Calculated properties

| Compound | Symmetry | Case | Theory | Resistivity times mean free path, ρλ (along c) [10⁻¹⁶ Ω m²] |
|---|---|---|---|---|
| SrCuGe | P63/mmc | - | DFT-PBEsol | 81.57 |
| Mg₃RhAg₂ | P4/mmm | - | DFT-r2SCAN | 12.29 |
| Mo₃AsP₂ | P-6m2 | in the Ta₃AsP₂ lattice | DFT-r2SCAN | 10.23 |
| WPt₂In | P4/mmm | - | DFT-r2SCAN | 10.74 |